First-principles data

| Compound | Space group | Functional | Calculated band gap with SOC [eV] |
|---|---|---|---|
| hexagonal MgTa4Se8 | P63/mmc | r2SCAN | 0.00 |